{"compound": "SiF4* → SiF3* + F* on Mo(321)", "method": "rev-vdW-DF2", "remark": "this method missed its lab check; the saddle is mainly another motion than the bond's breaking", "activation barrier from the adsorbed reactant [eV]": 0.13, "energy of the transition state relative to the gas-phase reactant [eV]": -0.15}
{"compound": "the reaction CH3CNC* → CH2CNC* + H* on Ru(10-15)", "method": "RPBE//rev-vdW-DF2", "activation barrier from the adsorbed reactant [eV]": 0.69}
{"compound": "the reaction Ti(N(CH3)2)Cl* → TiCl* + N(CH3)2* on Si-terminated C49-TiSi2(021) (axes a < c < b)", "method": "optB88-vdW//rev-vdW-DF2", "remark": "the same calculation in rev-vdW-DF2 missed its lab check", "activation barrier from the adsorbed reactant [eV]": 0.27}
{"compound": "dissociation step *Al(C2H5)Cl → *AlCl + *C2H5 on the (110) facet of CoAl terminated by both Al and Co", "method": "r²SCAN+rVV10//rev-vdW-DF2", "remark": "the same calculation in rev-vdW-DF2 missed its lab check; the slab's lower magnetic state isn't used", "activation barrier from the adsorbed reactant [eV]": 0.33}
{"compound": "*CCHCHCHC → *CCHCHCC + *H on the Al/Rh-terminated RhAl(110) facet", "method": "rev-vdW-DF2", "remark": "this method missed its lab check", "activation barrier from the adsorbed reactant [eV]": 1.76}
{"compound": "reaction AlH3(N(CH3)3)* → AlH3* + N(CH3)3* on Al/Ni-terminated NiAl(110) precovered with 1.8 (Cp) per nm²", "system": "periodic surface cell of 1.64 square nanometres", "method": "RPBE//rev-vdW-DF2", "remark": "only an estimate, as no saddle converged", "activation barrier from the adsorbed reactant [eV]": 0.36, "energy of the transition state relative to the gas-phase reactant [eV]": -0.43}
{"compound": "elementary step CH3C(CH2)CH2* + * → CH3C(CH)CH2* + H* on Mo3Si(110) with Si termination", "method": "RPBE//rev-vdW-DF2", "activation barrier from the adsorbed reactant [eV]": 1.15}
{"compound": "reaction Al(N(CH3)2)2(iPr-amd)* → Al(N(CH3)2)2* + iPr-amd* on Al-terminated θ-CuAl2(001)", "system": "iPr-amd: N,N'-diisopropylacetamidinate", "method": "RPBE//rev-vdW-DF2", "remark": "the surface itself rearranges; a much lower path may exist; DFT didn't follow the whole path", "activation barrier from the adsorbed reactant [eV]": 2.29, "energy of the transition state relative to the gas-phase reactant [eV]": 2.18}
{"compound": "surface reaction HCl(ads) → Cl(ads) + H(ads) on Co/Si-terminated CoSi(100)", "method": "r²SCAN+rVV10//rev-vdW-DF2", "remark": "the same calculation in rev-vdW-DF2 missed its lab check; the slab's lower magnetic state isn't used", "activation barrier from the adsorbed reactant [eV]": 0.09, "energy of the transition state relative to the gas-phase reactant [eV]": -0.48}
{"compound": "elementary step Ta(CH3)3Cl* + * → Ta(CH3)3* + Cl* on TaSi2(10-12) with Si termination", "method": "optB88-vdW//rev-vdW-DF2", "remark": "the same calculation in rev-vdW-DF2 missed its lab check", "activation barrier from the adsorbed reactant [eV]": 0.37}
{"compound": "the reaction CH4* → CH3* + H* on Al-terminated RuAl(100) precovered with 7.4 CH3 per nm²", "system": "1.07 nm² cell", "method": "rev-vdW-DF2", "remark": "this method missed its lab check on clean surfaces' barriers; the layer rearranges into a higher form than its reference, and a lower one may exist", "activation barrier from the adsorbed reactant [eV]": 1.79, "reverse activation barrier from the separately adsorbed products [eV]": 1.09, "energy of the transition state relative to the gas-phase reactant [eV]": 1.67, "energy of the transition state less that on the clean surface, both relative to the gas [eV]": 0.29}
{"compound": "the reaction CHNH* → HCN* + H* on Al/Ir-terminated IrAl(110)", "method": "optB88-vdW//rev-vdW-DF2", "remark": "the same calculation in rev-vdW-DF2 missed its lab check", "activation barrier from the adsorbed reactant [eV]": 1.49}
{"compound": "the reaction RuH2(PF3)3* → RuH(PF3)3* + H* on Ru/Si-terminated CsCl-type RuSi(110)", "method": "RPBE//rev-vdW-DF2", "activation barrier from the adsorbed reactant [eV]": 0.48}
{"compound": "scission of surface-bound CC(CF3)O into surface-bound CF3CO and a carbon adatom on Rh(211)", "method": "r²SCAN+rVV10//rev-vdW-DF2", "remark": "the same calculation in rev-vdW-DF2 missed its lab check; the slab's lower magnetic state isn't used", "activation barrier from the adsorbed reactant [eV]": 1.23}
{"compound": "the reaction CH2CCHCCH* → CH2CCHC* + CH* on Ni/Si-terminated NiSi(111)", "method": "optB88-vdW//rev-vdW-DF2", "remark": "the same calculation in rev-vdW-DF2 missed its lab check; the saddle has no imaginary mode on a rigid slab; a much lower path may exist", "activation barrier from the adsorbed reactant [eV]": 2.08, "energy of the transition state relative to the gas-phase reactant [eV]": -2.18}
{"compound": "breakdown of Ir(C2H4)(CO)3 already adsorbed on iridium (111) into Ir(CO)3* and C2H4*", "method": "optB88-vdW//rev-vdW-DF2", "remark": "the same calculation in rev-vdW-DF2 missed its lab check; a ligand is bound by another atom than usual; an earlier saddle may be higher", "activation barrier from the adsorbed reactant [eV]": 1.10}
{"compound": "reaction Mo((CH3)3CN)2(N(CH3)2)2* → Mo((CH3)3CN)(N(CH3)2)2* + (CH3)3CN* on Mo/N-terminated β-Mo2N(001)", "method": "rev-vdW-DF2", "remark": "this method missed its lab check; the program warned about an electronic state", "activation barrier from the adsorbed reactant [eV]": 1.25, "energy of the transition state relative to the gas-phase reactant [eV]": -4.21}
{"compound": "elementary step SiH3F* + * → SiH2F* + H* on CoSi2(111) with Si termination", "method": "optB88-vdW//rev-vdW-DF2", "remark": "the same calculation in rev-vdW-DF2 missed its lab check", "activation barrier from the adsorbed reactant [eV]": 0.55, "energy of the transition state relative to the gas-phase reactant [eV]": 0.25}
{"compound": "NH2NH* → NHNH* + H* on Cu(111)", "method": "optB88-vdW//rev-vdW-DF2", "remark": "the same calculation in rev-vdW-DF2 missed its lab check", "activation barrier from the adsorbed reactant [eV]": 1.53}
{"compound": "reaction Al(MeCp)I* → Al(MeCp)* + I* on Al/Sc-terminated Al3Sc(111)", "method": "optB88-vdW//rev-vdW-DF2", "remark": "the same calculation in rev-vdW-DF2 missed its lab check; an adsorbate has partly split", "activation barrier from the adsorbed reactant [eV]": 0.04}